Simulation summary

α-cristobalite SiO2(101) with 4.9 single silanols per nm², band of the O-H stretch of weakly hydrogen-bonded OH bonded to Si (the higher in wavenumber of 2 such; 3 modes per cell) at the reacting site before the step Al-O-H* + HfCl4 → Al-O-HfCl3* + HCl (earlier: AlMe3 monomer binds at O-H and loses Me as CH4, then H2O replaces the grafted group's Me with OH, releasing CH4 (twice)), 1.6 nm² cell / GGA-PBEsol (remark: such values missed their lab check in r2SCAN+rVV10) / harmonic freq. (intensity-weighted avg.): 3608 cm-1